Simulation summary

PBEsol on HSE06 geometries gives the (Be$_{Al}$–Zr$_{Al}$) defect complex in w-aluminium nitride (charge +1, spin 1/2, about C1 symmetry, nucleus: Al with 4 N at 1.87 to 1.89 Å, 1.88 Å from the atom with the most spin) (remark: the isotropic part lacks core polarization) an isotropic hyperfine parameter a for ²⁷Al of -21.4 MHz and an axial part b of the aluminum-27 hyperfine interaction (A∥ = A$_{iso}$ + 2b) of 0.89 MHz.

DD-PBE0 on HSE06 geometries gives the (La$_{Al}$–Y$_{Al}$) defect complex in sapphire (aluminum(III) oxide) (charge +1, spin 1/2, about C1 symmetry, nucleus: Al with 6 O at 1.79 to 2.01 Å, 1.97 Å from the atom with the most spin) (remark: the isotropic part lacks core polarization) an isotropic hyperfine parameter a for ²⁷Al of -15.7 MHz and an axial part b of the aluminum-27 hyperfine interaction (A∥ = A$_{iso}$ + 2b) of 0.50 MHz.